{"formula": "W/o-ZrO₂/W stack in short circuit ((001)-oriented Pca2_1 film, (110)-oriented metal)", "case": "8 cation planes thick, bcc W strained to fit the film, abrupt single-domain model, polarization counted from cubic fluorite, with 1/2 H added for each outermost cation at its top interface, polarized away from the top interface, at the interface that the polarization points away from", "xc": "r2SCAN+rVV10", "remark": "not checked against measurements", "number of contacts per unit area between film H and electrode W atoms [per nm²]": 7.5, "minimum d(H–W) across the interface (film H, electrode W) [Å]": 1.78, "mean separation of film H and electrode W atoms in contact across the interface [Å]": 1.95, "number of contacts per unit area between film O and electrode W atoms [per nm²]": 17.5, "minimum d(O–W) across the interface (film O, electrode W) [Å]": 2.03, "mean separation of film O and electrode W atoms in contact across the interface [Å]": 2.16}